When BN in the cubic F-43m structure with 3.12% of the N atoms replaced by Si (2.7×10²¹ cm⁻³) (neutral dopants in a periodic supercell, lattice constants fixed at the undoped r2SCAN values, 3m site symmetry, without SOC) is calculated with HSE06 on r2SCAN geometries (remark: not checked against measurements; another form is close in energy, and other methods may prefer it), the calculated mean energy of the lowest minority-spin Si p level in the gap (above the valence band edge) is 1.96 eV, the calculated bottom of the lowest minority-spin Si p level in the gap (above the valence band edge) is 1.78 eV, the calculated top of the lowest minority-spin Si p level in the gap (above the valence band edge) is 2.23 eV, the filling of the lowest minority-spin Si p level in the gap is 100 % and the share on Si of the lowest minority-spin Si p level in the gap is 27 %.